First-principles data

| formula | symmetry | theory | colour CIELAB (L*) | colour CIELAB (a*) | colour CIELAB (b*) | colour CIELAB (C*) |
|---|---|---|---|---|---|---|
| Mn2AlSi | Pmmm | r2SCAN meta-GGA | 77 | 0.00 | 1 | 1 |
| HfAl7 | Fm-3m | r2SCAN meta-GGA | 89 | 4 | 4 | 6 |
| Ba2IrCu | Amm2 | r2SCAN meta-GGA | 72 | -2 | -5 | 5 |
| Hf3Zr2Ge3 | P63/mcm | r2SCAN meta-GGA | 77 | 0.00 | 3 | 3 |
| Ca4Au10In3 | Cmce | r2SCAN meta-GGA | 88 | 0.00 | 5 | 5 |
| HfMn4Al8 | I4/mmm | r2SCAN meta-GGA | 75 | 3 | 2 | 3 |
| NiRhIn2 | P4/mmm | r2SCAN meta-GGA | 73 | -1 | 7 | 7 |
| ZrRhGa | Pnma | r2SCAN meta-GGA | 77 | 1 | 1 | 2 |
| Pd3Sn2Sb | Cmcm | r2SCAN meta-GGA | 85 | -2 | 8 | 8 |
| Ba2MgGa3Ge4 | P-4m2 | r2SCAN meta-GGA | 77 | -1 | -3 | 3 |
| Ta2VMo | Fm-3m | r2SCAN meta-GGA | 75 | 1 | -1 | 1 |
| Ti3Ni2Rh2 | C2/m | r2SCAN meta-GGA | 81 | 2 | 0.00 | 2 |
| Ti2Pd2Cu2InGa | P-4m2 | r2SCAN meta-GGA | 70 | 5 | -3 | 6 |
| Zr5GeSb2 | I4/mcm | r2SCAN meta-GGA | 73 | 5 | 3 | 5 |
| NbCuAl | I4mm | r2SCAN meta-GGA | 75 | 5 | -3 | 6 |
| CrFeCoSi | F-43m | r2SCAN meta-GGA | 76 | 3 | -6 | 7 |